First-principles data

formula & space group & functional & volume [Å3/atom] \\
\hline
B2AsSb & P3m1 & WC & 16.1 \\